{"compound": "(110)-oriented Ni1 Ti4 Zn1 surface", "space_group": "P4/mmm, no. 123", "system": "slab thickness = 8.4 Å", "method": "DFT-LDA", "magnetic moment [μB/atom]": 0.19}